AlBiO3 [R-3, #148] was studied in r2SCAN, where its formation energy equals -2.27 eV/atom.
Within r2SCAN+U, O6Ti5 [Cm, #8] is found to have a formation energy of -2.82 eV/atom.
Within HSEsol, LaCu16Hg7AlSi7Te32 [P-42m] is found to have a formation energy of -0.26 eV/atom.
Within r2SCAN, BaSi2O2N2 [Pbcn] is found to have a formation energy of -2.29 eV/atom.